1. Co2Th3N5 (space group Immm): r²SCAN+rVV10 crystallographic density D_x 10.97 g/cc, formation energy with respect to competing phases 0 meV atom⁻¹, cohesive energy 6.66 eV per atom, D(E_F) 0.29 per eV per atom
2. titanium niobium gallium germanide Ti3NbGaGe7 (space group Imm2, no. 44): r2SCAN meta-GGA crystallographic density D_x 6.99 g/cc, formation energy with respect to competing phases 35 meV atom⁻¹, cohesive energy 4.60 eV per atom, D(E_F) 0.25 per eV per atom
3. Pt6Al3Ge2Si (space group P21, no. 4): r2SCAN meta-GGA crystallographic density D_x 12.49 g/cc, formation energy with respect to competing phases 30 meV atom⁻¹, cohesive energy 5.58 eV per atom, D(E_F) 0.23 per eV per atom
4. cesium nickel platinum germanide Cs2NiPt3Ge4 (space group P1, no. 1): r2SCAN meta-GGA crystallographic density D_x 7.79 g/cc, formation energy with respect to competing phases 19 meV atom⁻¹, cohesive energy 4.30 eV per atom, D(E_F) 0.20 per eV per atom
5. Pb3Ir3O11 (space group Pn-3): r2SCAN meta-GGA crystallographic density D_x 10.58 g/cc, formation energy with respect to competing phases 75 meV atom⁻¹, cohesive energy 4.59 eV per atom, D(E_F) 0.44 per eV per atom
6. cesium chromium selenide CsCrSe (space group P4/nmm, no. 129): r²SCAN+rVV10 crystallographic density D_x 5.17 g/cc, cohesive energy 3.17 eV per atom
7. cesium niobium oxide Cs5Nb14O20 (space group I4/mmm, no. 139): DFT (PBEsol) crystallographic density D_x 6.35 g/cc, formation energy with respect to competing phases 58 meV atom⁻¹, D(E_F) 0.23 per eV per atom
8. nickel manganese oxide Ni5MnO6 (space group C2/m, no. 12): r²SCAN+U crystallographic density D_x 6.53 g/cc, formation energy with respect to competing phases 8 meV atom⁻¹
9. Bi2CdZnO4Cl2 (space group Pm, no. 6): r²SCAN+D4 crystallographic density D_x 6.71 g/cc
10. Ti3Fe5Ge2 (space group R-3m): r2SCAN meta-GGA crystallographic density D_x 7.88 g/cc, formation energy with respect to competing phases 107 meV atom⁻¹, cohesive energy 4.79 eV per atom
11. Be2SnSiAs4 (space group I-4, no. 82): r2SCAN meta-GGA crystallographic density D_x 4.69 g/cc, formation energy with respect to competing phases 14 meV atom⁻¹, cohesive energy 3.64 eV per atom
12. SrHfGeO5 (space group C2/c, no. 15): r2SCAN meta-GGA crystallographic density D_x 6.22 g/cc, formation energy with respect to competing phases -16 meV atom⁻¹, cohesive energy 6.30 eV per atom
13. V48Ga15BC16 (space group Fmm2, no. 42): r2SCAN meta-GGA crystallographic density D_x 6.47 g/cc, formation energy with respect to competing phases 28 meV atom⁻¹, cohesive energy 5.42 eV per atom, D(E_F) 0.56 per eV per atom
14. CuAlGeSiP4 (space group I-4, no. 82): r2SCAN meta-GGA crystallographic density D_x 3.45 g/cc, formation energy with respect to competing phases 2 meV atom⁻¹, cohesive energy 4.05 eV per atom
15. lutetium scandium nitride Lu4ScN5 (space group I4/m, no. 87): r2SCAN meta-GGA crystallographic density D_x 10.39 g/cc, formation energy with respect to competing phases 17 meV atom⁻¹, cohesive energy 6.56 eV per atom
16. zinc beryllium sulfide ZnBeS2 (space group F-43m, no. 216): r2SCAN meta-GGA crystallographic density D_x 3.38 g/cc, formation energy with respect to competing phases 51 meV atom⁻¹, cohesive energy 3.85 eV per atom